Relaxed structures from a DFT study of SiH3SiHSiH3 adsorbed on Ni-terminated δ-Ni2Si(100) (axes b < a < c) precovered with 13.4 Si per nm²

They can include metastable forms and reference structures, such as a clean host or a free molecule. Learned potentials proposed many of the starting structures, and made any amorphous part.

A slab (H7Ni48Si41), relaxed in rev-vdW-DF2 with the first 32 atoms held:
96
Lattice="10.2355 0 0 -0.551 10.2207 0 0 0 27.5" pbc="T T F"
Ni 0.311 1.679 6
Ni 7.85 4.234 6
Ni 5.154 6.789 6
Ni 2.457 9.344 6
Ni 4.737 0.949 6.646
Ni 2.041 3.504 6.646
Ni 9.58 6.059 6.646
Ni 6.883 8.614 6.646
Si 9.008 0.055 6.872
Si 6.311 2.61 6.872
Si 3.615 5.165 6.872
Si 0.918 7.72 6.872
Si 2.542 1.332 7.232
Si -0.155 3.887 7.232
Si 7.384 6.443 7.232
Si 4.687 8.998 7.232
Ni 8.507 2.226 7.459
Ni 5.81 4.782 7.459
Ni 3.114 7.337 7.459
Ni 0.417 9.892 7.459
Ni 6.777 0.401 8.104
Ni 4.081 2.956 8.104
Ni 1.384 5.511 8.104
Ni 8.923 8.067 8.104
Ni 0.762 2.154 8.508
Ni 8.3 4.709 8.508
Ni 5.604 7.264 8.508
Ni 2.907 9.819 8.508
Ni 9.268 0.329 9.154
Ni 6.571 2.884 9.154
Ni 3.874 5.439 9.154
Ni 1.178 7.994 9.154
Si 5.003 1.222 9.293
Si 2.303 3.787 9.306
Si 9.845 6.335 9.292
Si 7.145 8.893 9.316
Si 8.751 2.511 9.733
Si 6.067 5.072 9.687
Si 3.382 7.607 9.696
Si 0.697 10.147 9.712
Ni 2.813 1.615 9.883
Ni 0.108 4.164 9.911
Ni 7.641 6.719 9.919
Ni 4.941 9.257 9.932
Ni 7.207 0.889 10.588
Ni 1.857 6.056 10.65
Ni 9.429 8.536 10.641
Ni 4.587 3.487 10.679
Ni 0.292 1.614 11.001
Ni 7.697 4.181 11.131
Ni 5.035 6.662 11.199
Ni 2.38 9.183 11.154
Ni 4.665 0.93 11.552
Ni 2.002 3.424 11.562
Ni 9.553 6.023 11.55
Ni 6.851 8.534 11.594
Si 8.375 10.185 11.898
Si 6.224 2.525 12.043
Si 3.516 5.081 11.986
Si 2.456 1.217 12.091
Si 10.013 3.824 12.147
Si 7.339 6.35 12.146
Si 0.839 7.638 12.122
Si 4.618 8.958 12.176
Ni 8.529 2.151 12.413
Ni 0.311 9.911 12.578
Ni 3.084 7.343 12.845
Ni 5.81 4.715 12.855
Ni 6.678 0.351 13.032
Ni 1.309 5.371 13.048
Ni 3.857 2.778 13.19
Ni 8.857 7.901 13.228
Si 5.172 6.781 13.718
Si 7.789 3.992 13.81
Si 2.24 9.242 13.864
Si 0.018 1.365 14.043
Si 9.42 5.812 14.038
Si 4.544 0.754 14.057
Si 1.697 3.209 14.055
Si 6.809 8.547 14.094
Si 7.965 1.764 14.682
Si 4.541 4.303 14.744
Si 2.877 6.006 14.696
Si -0.067 9.19 14.801
Si 6.437 0.119 15.473
Si 0.921 5.032 15.526
H 7.222 6.57 16.711
Si 5.342 4.03 16.928
H 6.494 3.072 16.997
H 4.945 7.147 17.333
H 2.924 2.032 17.42
Si 6.057 6.173 17.565
Si 3.549 3.163 18.175
H 2.518 4.219 18.402
H 6.466 6.234 19.001
H 4.031 2.659 19.496

A slab (H7Ni48Si41), relaxed in rev-vdW-DF2 with the first 32 atoms held:
96
Lattice="10.2355 0 0 -0.551 10.2207 0 0 0 27.5" pbc="T T F"
Ni 0.311 1.679 6
Ni 7.85 4.234 6
Ni 5.154 6.789 6
Ni 2.457 9.344 6
Ni 4.737 0.949 6.646
Ni 2.041 3.504 6.646
Ni 9.58 6.059 6.646
Ni 6.883 8.614 6.646
Si 9.008 0.055 6.872
Si 6.311 2.61 6.872
Si 3.615 5.165 6.872
Si 0.918 7.72 6.872
Si 2.542 1.332 7.232
Si -0.155 3.887 7.232
Si 7.384 6.443 7.232
Si 4.687 8.998 7.232
Ni 8.507 2.226 7.459
Ni 5.81 4.782 7.459
Ni 3.114 7.337 7.459
Ni 0.417 9.892 7.459
Ni 6.777 0.401 8.104
Ni 4.081 2.956 8.104
Ni 1.384 5.511 8.104
Ni 8.923 8.067 8.104
Ni 0.762 2.154 8.508
Ni 8.3 4.709 8.508
Ni 5.604 7.264 8.508
Ni 2.907 9.819 8.508
Ni 9.268 0.329 9.154
Ni 6.571 2.884 9.154
Ni 3.874 5.439 9.154
Ni 1.178 7.994 9.154
Si 5.003 1.222 9.293
Si 2.303 3.787 9.306
Si 9.845 6.335 9.292
Si 7.145 8.893 9.316
Si 8.751 2.511 9.733
Si 6.067 5.072 9.687
Si 3.383 7.607 9.697
Si 0.697 10.147 9.712
Ni 2.813 1.615 9.884
Ni 0.108 4.164 9.911
Ni 7.641 6.718 9.919
Ni 4.941 9.257 9.932
Ni 7.207 0.889 10.588
Ni 1.857 6.056 10.65
Ni 9.429 8.536 10.641
Ni 4.588 3.487 10.679
Ni 0.292 1.614 11.001
Ni 7.696 4.181 11.131
Ni 5.035 6.662 11.199
Ni 2.38 9.183 11.154
Ni 9.553 6.023 11.55
Ni 4.665 0.93 11.553
Ni 2.002 3.424 11.563
Ni 6.851 8.534 11.594
Si 8.375 10.185 11.898
Si 6.224 2.525 12.044
Si 3.516 5.081 11.987
Si 2.456 1.217 12.092
Si 10.013 3.824 12.147
Si 7.338 6.35 12.146
Si 0.839 7.638 12.121
Si 4.619 8.958 12.176
Ni 8.529 2.151 12.413
Ni 0.311 9.911 12.578
Ni 3.084 7.343 12.845
Ni 5.809 4.715 12.856
Ni 6.679 0.351 13.032
Ni 1.31 5.371 13.048
Ni 3.858 2.778 13.191
Ni 8.858 7.901 13.227
Si 5.172 6.782 13.718
Si 7.789 3.992 13.811
Si 2.24 9.242 13.864
Si 0.018 1.365 14.043
Si 9.42 5.812 14.037
Si 4.545 0.754 14.057
Si 1.697 3.209 14.055
Si 6.81 8.548 14.093
Si 7.965 1.764 14.682
Si 4.539 4.303 14.745
Si 2.877 6.008 14.696
Si -0.067 9.189 14.801
Si 6.438 0.119 15.472
Si 0.921 5.033 15.526
H 7.299 6.52 16.653
Si 5.351 4.033 16.927
H 6.47 3.038 16.998
H 5.052 7.162 17.322
H 2.882 2.118 17.494
Si 6.142 6.159 17.534
Si 3.547 3.249 18.212
H 2.55 4.34 18.423
H 6.585 6.214 18.96
H 4.029 2.766 19.541

A slab (H7Ni48Si41), relaxed in rev-vdW-DF2 with the first 32 atoms held:
96
Lattice="10.2355 0 0 -0.551 10.2207 0 0 0 27.5" pbc="T T F"
Ni 0.311 1.679 6
Ni 7.85 4.234 6
Ni 5.154 6.789 6
Ni 2.457 9.344 6
Ni 4.737 0.949 6.646
Ni 2.041 3.504 6.646
Ni 9.58 6.059 6.646
Ni 6.883 8.614 6.646
Si 9.008 0.055 6.872
Si 6.311 2.61 6.872
Si 3.615 5.165 6.872
Si 0.918 7.72 6.872
Si 2.542 1.332 7.232
Si -0.155 3.887 7.232
Si 7.384 6.443 7.232
Si 4.687 8.998 7.232
Ni 8.507 2.226 7.459
Ni 5.81 4.782 7.459
Ni 3.114 7.337 7.459
Ni 0.417 9.892 7.459
Ni 6.777 0.401 8.104
Ni 4.081 2.956 8.104
Ni 1.384 5.511 8.104
Ni 8.923 8.067 8.104
Ni 0.762 2.154 8.508
Ni 8.3 4.709 8.508
Ni 5.604 7.264 8.508
Ni 2.907 9.819 8.508
Ni 9.268 0.329 9.154
Ni 6.571 2.884 9.154
Ni 3.874 5.439 9.154
Ni 1.178 7.994 9.154
Si 5.003 1.222 9.293
Si 2.303 3.787 9.306
Si 9.845 6.335 9.292
Si 7.145 8.893 9.317
Si 8.751 2.511 9.733
Si 6.067 5.072 9.687
Si 3.382 7.607 9.697
Si 0.697 10.147 9.712
Ni 2.813 1.615 9.883
Ni 0.108 4.164 9.911
Ni 7.641 6.719 9.919
Ni 4.941 9.257 9.932
Ni 7.206 0.889 10.588
Ni 1.857 6.056 10.65
Ni 9.429 8.536 10.641
Ni 4.587 3.487 10.679
Ni 0.292 1.614 11.001
Ni 7.697 4.181 11.131
Ni 5.034 6.662 11.199
Ni 2.38 9.183 11.154
Ni 4.665 0.93 11.553
Ni 2.002 3.424 11.562
Ni 9.553 6.023 11.55
Ni 6.851 8.534 11.594
Si 8.375 10.185 11.898
Si 6.224 2.525 12.043
Si 3.516 5.081 11.986
Si 2.456 1.217 12.092
Si 10.013 3.824 12.147
Si 7.339 6.35 12.146
Si 0.839 7.638 12.122
Si 4.618 8.958 12.176
Ni 8.529 2.151 12.413
Ni 0.311 9.911 12.579
Ni 3.084 7.343 12.845
Ni 5.81 4.715 12.855
Ni 6.678 0.351 13.032
Ni 1.31 5.371 13.048
Ni 3.858 2.778 13.191
Ni 8.857 7.901 13.228
Si 5.172 6.781 13.718
Si 7.789 3.991 13.81
Si 2.24 9.242 13.864
Si 0.018 1.365 14.043
Si 9.42 5.812 14.037
Si 4.544 0.754 14.057
Si 1.697 3.209 14.055
Si 6.809 8.547 14.094
Si 7.965 1.764 14.682
Si 4.541 4.303 14.744
Si 2.877 6.006 14.696
Si -0.067 9.19 14.801
Si 6.437 0.12 15.473
Si 0.921 5.032 15.526
H 7.22 6.574 16.712
Si 5.343 4.031 16.928
H 6.497 3.076 16.998
H 4.941 7.149 17.33
H 2.932 2.026 17.423
Si 6.054 6.176 17.565
Si 3.552 3.161 18.175
H 2.517 4.214 18.398
H 6.461 6.239 19.001
H 4.033 2.663 19.499

A slab (H7Ni48Si41), relaxed in rev-vdW-DF2 with the first 32 atoms held:
96
Lattice="10.2355 0 0 -0.551 10.2207 0 0 0 27.5" pbc="T T F"
Ni 0.311 1.679 6
Ni 7.85 4.234 6
Ni 5.154 6.789 6
Ni 2.457 9.344 6
Ni 4.737 0.949 6.646
Ni 2.041 3.504 6.646
Ni 9.58 6.059 6.646
Ni 6.883 8.614 6.646
Si 9.008 0.055 6.872
Si 6.311 2.61 6.872
Si 3.615 5.165 6.872
Si 0.918 7.72 6.872
Si 2.542 1.332 7.232
Si -0.155 3.887 7.232
Si 7.384 6.443 7.232
Si 4.687 8.998 7.232
Ni 8.507 2.226 7.459
Ni 5.81 4.782 7.459
Ni 3.114 7.337 7.459
Ni 0.417 9.892 7.459
Ni 6.777 0.401 8.104
Ni 4.081 2.956 8.104
Ni 1.384 5.511 8.104
Ni 8.923 8.067 8.104
Ni 0.762 2.154 8.508
Ni 8.3 4.709 8.508
Ni 5.604 7.264 8.508
Ni 2.907 9.819 8.508
Ni 9.268 0.329 9.154
Ni 6.571 2.884 9.154
Ni 3.874 5.439 9.154
Ni 1.178 7.994 9.154
Si 5.005 1.226 9.306
Si 2.299 3.784 9.293
Si 9.844 6.336 9.316
Si 7.145 8.894 9.292
Si 8.763 2.51 9.697
Si 6.086 5.053 9.687
Si 3.384 7.596 9.733
Si 0.657 10.185 9.712
Ni 2.81 1.618 9.883
Ni 0.09 4.154 9.932
Ni 7.646 6.714 9.919
Ni 4.949 9.275 9.911
Ni 7.295 0.903 10.649
Ni 1.848 5.966 10.588
Ni 9.364 8.597 10.641
Ni 4.583 3.491 10.679
Ni 2.393 9.322 11.001
Ni 5.109 6.633 11.131
Ni 0.154 1.593 11.154
Ni 7.729 4.108 11.199
Ni 4.66 0.906 11.562
Ni 2.026 3.431 11.552
Ni 9.501 6.022 11.594
Ni 6.849 8.586 11.55
Si 0.832 7.633 11.898
Si 6.233 2.506 11.986
Si 3.534 5.073 12.043
Si 2.431 1.241 12.091
Si 7.293 6.392 12.146
Si 4.628 8.926 12.147
Si 8.379 10.192 12.122
Si -0.191 3.816 12.176
Ni 3.037 7.354 12.413
Ni 0.442 9.787 12.578
Ni 8.514 2.197 12.845
Ni 5.743 4.777 12.855
Ni 6.641 0.319 13.048
Ni 1.339 5.41 13.032
Ni 3.914 2.724 13.19
Ni 8.761 7.992 13.228
Si 7.841 4.252 13.718
Si 4.915 6.715 13.811
Si 0.221 1.456 13.864
Si 6.645 8.441 14.037
Si 2.16 9.034 14.043
Si 4.462 0.59 14.055
Si 1.856 3.301 14.057
Si 9.517 5.982 14.094
Si 7.189 1.919 14.695
Si 5.399 3.488 14.744
Si 2.681 6.77 14.682
Si -0.258 9.37 14.801
Si 1.12 5.157 15.473
Si 5.773 10.133 15.526
H 7.511 6.292 16.702
Si 5.081 4.274 16.928
H 4.061 5.371 16.998
H 8.216 4.052 17.327
H 3.218 1.751 17.418
Si 7.182 5.108 17.56
Si 4.314 2.435 18.173
H 5.425 1.463 18.398
H 7.223 5.523 18.994
H 3.785 2.887 19.496

A slab (Ni48Si38), relaxed in rev-vdW-DF2 with the first 32 atoms held:
86
Lattice="10.2355 0 0 -0.551 10.2207 0 0 0 27.5" pbc="T T F"
Ni 0.311 1.679 6
Ni 7.85 4.234 6
Ni 5.154 6.789 6
Ni 2.457 9.344 6
Ni 4.737 0.949 6.646
Ni 2.041 3.504 6.646
Ni 9.58 6.059 6.646
Ni 6.883 8.614 6.646
Si 9.008 0.055 6.872
Si 6.311 2.61 6.872
Si 3.615 5.165 6.872
Si 0.918 7.72 6.872
Si 2.542 1.332 7.232
Si -0.155 3.887 7.232
Si 7.384 6.443 7.232
Si 4.687 8.998 7.232
Ni 8.507 2.226 7.459
Ni 5.81 4.782 7.459
Ni 3.114 7.337 7.459
Ni 0.417 9.892 7.459
Ni 6.777 0.401 8.104
Ni 4.081 2.956 8.104
Ni 1.384 5.511 8.104
Ni 8.923 8.067 8.104
Ni 0.762 2.154 8.508
Ni 8.3 4.709 8.508
Ni 5.604 7.264 8.508
Ni 2.907 9.819 8.508
Ni 9.268 0.329 9.154
Ni 6.571 2.884 9.154
Ni 3.874 5.439 9.154
Ni 1.178 7.994 9.154
Si 5.003 1.222 9.292
Si 2.305 3.788 9.312
Si 9.848 6.336 9.294
Si 7.144 8.893 9.316
Si 8.753 2.51 9.729
Si 6.063 5.071 9.697
Si 3.379 7.607 9.7
Si 0.691 10.15 9.713
Ni 2.812 1.612 9.886
Ni 0.107 4.168 9.911
Ni 7.644 6.718 9.911
Ni 4.94 9.256 9.93
Ni 7.21 0.892 10.591
Ni 9.421 8.54 10.638
Ni 4.572 3.495 10.674
Ni 1.892 6.036 10.67
Ni 0.286 1.62 11.003
Ni 7.719 4.184 11.115
Ni 2.381 9.21 11.133
Ni 5.018 6.665 11.191
Ni 4.67 0.931 11.548
Ni 9.559 6.027 11.55
Ni 1.999 3.433 11.56
Ni 6.851 8.535 11.592
Si 8.371 10.191 11.907
Si 6.222 2.532 12.037
Si 2.464 1.234 12.099
Si 3.538 5.056 12.093
Si 7.346 6.353 12.134
Si 0.842 7.648 12.104
Si 10.017 3.824 12.151
Si 4.617 8.957 12.175
Ni 8.521 2.162 12.427
Ni 0.312 9.919 12.565
Ni 5.836 4.718 12.81
Ni 3.067 7.362 12.819
Ni 6.678 0.35 13.033
Ni 1.298 5.383 13.048
Ni 3.872 2.807 13.189
Ni 8.854 7.897 13.231
Si 5.158 6.762 13.704
Si 7.768 3.995 13.853
Si 2.238 9.244 13.857
Si 0.017 1.373 14.04
Si 4.536 0.766 14.052
Si 1.708 3.208 14.063
Si 9.433 5.811 14.054
Si 6.796 8.535 14.091
Si 7.959 1.76 14.695
Si 2.962 5.937 14.651
Si -0.067 9.198 14.786
Si 4.747 4.229 14.876
Si 6.425 0.114 15.465
Si 0.981 5.04 15.529
